Simulation summary

formula & symmetry & system & functional & remark & workfunction [eV] \\
\hline
Sc$_{4}$SeTe$_{4}$ (110) & C2/m & 15.1 Å film & HISS & - & 3.6 \\
InZn$_{3}$ & - & (001) film, about 8 Å thick & HSE06 & - & 4.3 \\
CoSe & R-3m & sheet, 1 layer & rMS-RPBEl & - & 4.3 \\
Ag$_{4}$CuIn (010) & Amm2 & 5.9 Å film & r2SCAN & doubtful & 4.2 \\
Mo$_{2}$Ti & - & (110) film, about 11 Å thick, with Nb for the outermost Ti & SOGGA & - & 4.6 \\
CoInNiSb (001) & P2$_{1}$ & 15.3 Å film & r2SCAN+rVV10 & - & 4.2 \\
AsSc$_{3}$Te (010) & P2$_{1}$/m & 5.9 Å film & r2SCAN+rVV10 & - & 3.4 \\
Pd$_{2}$Se$_{3}$ (010) & Pbcn & 13.0 Å film & r2SCAN+SOC & - & 5.5 \\